Within PBEsol on HSE06 geometries, vanadium (V, which isn't a vacancy) on Si's site in zinc-blende SiGe (F-43m) (an ordered alloy, charge -1, spin 1, about Td symmetry, nucleus: V with 4 Ge at 2.47 Å, part of the defect and with the most spin) (remark: not checked against measurements) is found to have a quadrupole coupling eQVzz/h of ⁵¹V of 0.00 MHz.